DFT results

Crystal  Case  Theory  Remark  Result
bare Mo(110)  ordered monolayer of the carboxylic acid C13H10O2 (R-COOH → RCOO* + ½ H2, R = biphenyl-4-yl)  BEEF-vdW on rev-vdW-DF2 geometries  this kind of calculation missed its lab check; at one density or more, a carboxylate has bent over, and binds through its carbon too  energetically most favorable coverage on a per-molecule basis (out of 3.58, 4.09 and 4.77) 4.77 molecules/nm²
bare monoclinic WO3(001)  ordered monolayer of the phosphonic acid C2H7O3P (R-PO(OH)2 → RPO3H* + H*, R = ethyl, H* on a surface anion)  rev-vdW-DF2  this kind of calculation missed its lab check; at one density or more, protons moved, so the layer isn't quite the equation's product  grafting density σ with the lower energy per molecule (tested at 1.84 and 3.69) 1.84 molecules/nm²
clean α-Al2O3(0001) surface  ordered monolayer of the carboxylic acid C5H10O2 (R-COOH → RCOO* + H*, R = butyl, H* on a surface anion)  BEEF-vdW on rev-vdW-DF2 geometries  this kind of calculation missed its lab check; at one density or more, a surface atom has sunk, which raises the work function, and another form may be as low  energetically most favorable coverage on a per-molecule basis (out of 2.56, 3.41 and 5.11) 2.56 molecules/nm²
(110) face of bare tungsten  ordered monolayer of the alcohol C12H26O (R-OH → RO* + ½ H2, R = dodecyl)  r2SCAN+rVV10 on rev-vdW-DF2 geometries  this kind of calculation missed its lab check  energetically most favorable coverage on a per-molecule basis (out of 3.54, 4.04 and 4.72) 3.54 molecules/nm²
(0001) face of bare cobalt  ordered monolayer of the alcohol C8H18O (R-OH → RO* + ½ H2, R = octyl)  optB88-vdW on rev-vdW-DF2 geometries  this kind of calculation missed its lab check  energetically most favorable coverage on a per-molecule basis (out of 3.81, 4.76 and 5.44) 3.81 molecules/nm²
clean monoclinic HfO2(-111)  ordered monolayer of the phosphonic acid C11H23O3P (R-PO(OH)2 → RPO3H* + H*, R = undec-10-enyl, H* on a surface anion)  BEEF-vdW on rev-vdW-DF2 geometries  this kind of calculation missed its lab check; at one density or more, a proton has passed between the heads, so the equation gives their average form; at one density or more, protons moved, so the layer isn't quite the equation's product  grafting density σ with the lower energy per molecule (tested at 2.29 and 4.58) 2.29 molecules/nm²
clean TiN(100) surface  ordered monolayer of the carboxylic acid C9H18O2 (R-COOH → RCOO* + ½ H2, R = octyl)  BEEF-vdW on rev-vdW-DF2 geometries  this kind of calculation missed its lab check  energetically most favorable coverage on a per-molecule basis (out of 3.2, 3.74 and 4.48) 4.48 molecules/nm²
α-quartz SiO2(0001) with 9.7 geminal silanols per nm²  ordered monolayer of the silanetriol C11H26O4Si (O-H* + R-Si(OH)3 → O-Si(OH)2R* + H2O, R = 11-hydroxyundecyl)  optB88-vdW on rev-vdW-DF2 geometries  this kind of calculation missed its lab check; the silanes aren't cross-linked; at one density or more, includes a rearrangement of the surface  grafting density σ with the lower energy per molecule (tested at 3.25 and 4.87) 4.87 molecules/nm²
clean monoclinic ZrO2(-111)  ordered monolayer of the phosphonic acid C4H11O3P (R-PO(OH)2 → RPO3H* + H*, R = butyl, H* on a surface anion)  r2SCAN+rVV10 on rev-vdW-DF2 geometries  this kind of calculation missed its lab check; at one density or more, a proton has passed between the heads, so the equation gives their average form; at one density or more, protons moved, so the layer isn't quite the equation's product  grafting density σ with the lower energy per molecule (tested at 2.25 and 4.51) 2.25 molecules/nm²
hydrogen-terminated silicon (100) 2×1 surface with one hydrogen atom on every dimer atom  ordered monolayer of the alkene C12H7F17 (Si-H* + R-CH=CH2 → Si-CH2CH2R*, R = 1H,1H,2H,2H-perfluorodecyl)  BEEF-vdW on rev-vdW-DF2 geometries  this kind of calculation missed its lab check  grafting density σ with the lower energy per molecule (tested at 2.26 and 3.38) 3.38 molecules/nm²
β-Si3N4(0001) with 6.0 OH and 6.0 NH per nm²  ordered monolayer of the silanetriol C8H20O3Si (O-H* + R-Si(OH)3 → O-Si(OH)2R* + H2O, R = octyl)  BEEF-vdW on rev-vdW-DF2 geometries  this kind of calculation missed its lab check; the silanes aren't cross-linked  grafting density σ with the lower energy per molecule (tested at 2 and 4) 2.00 molecules/nm²
bare anatase TiO2(101)  ordered monolayer of the carboxylic acid C9H18O2 (R-COOH → RCOO* + H*, R = octyl, H* on a surface anion)  rev-vdW-DF2  this kind of calculation missed its lab check; at one density or more, protons moved, so the layer isn't quite the equation's product  energetically most favorable coverage on a per-molecule basis (out of 2.58, 3.45 and 5.17) 2.58 molecules/nm²
clean Cu2O(111) surface  ordered monolayer of the sulfonic acid C18H38O3S (R-SO3H → RSO3* + H*, R = octadecyl, H* on a surface anion)  rev-vdW-DF2  this kind of calculation missed its lab check; a non-stoichiometric surface may be more stable; at one density or more, not every molecule is bonded to the surface; at one density or more, protons moved, so the layer isn't quite the equation's product; at one density or more, includes a rearrangement of the surface  grafting density σ with the lower energy per molecule (tested at 3.23 and 4.84) 3.23 molecules/nm²
(111) face of bare copper  ordered monolayer of the alcohol C4H10O (R-OH → RO* + ½ H2, R = butyl)  BEEF-vdW on rev-vdW-DF2 geometries  this kind of calculation missed its lab check  energetically most favorable coverage on a per-molecule basis (out of 3.64, 4.55 and 5.21) 3.64 molecules/nm²
bare Au(111)  ordered monolayer of the phosphonic acid C6H7O3P (R-PO(OH)2 → RPO3H* + ½ H2, R = phenyl)  BEEF-vdW on rev-vdW-DF2 geometries  this kind of calculation missed its lab check; without the herringbone reconstruction  energetically most favorable coverage on a per-molecule basis (out of 3.43, 3.92 and 4.58) 3.43 molecules/nm²
(0001) face of bare ruthenium  ordered monolayer of the alcohol C12H26O (R-OH → RO* + ½ H2, R = dodecyl)  BEEF-vdW on rev-vdW-DF2 geometries  this kind of calculation missed its lab check  energetically most favorable coverage on a per-molecule basis (out of 3.97, 4.54 and 5.29) 5.29 molecules/nm²
(110) face of bare tantalum  ordered monolayer of the carboxylic acid C13H26O2 (R-COOH → RCOO* + ½ H2, R = dodecyl)  optB88-vdW on rev-vdW-DF2 geometries  this kind of calculation missed its lab check; at one density or more, a carboxylate has bent over, and binds through its carbon too  energetically most favorable coverage on a per-molecule basis (out of 3.72, 4.35 and 5.21) 3.72 molecules/nm²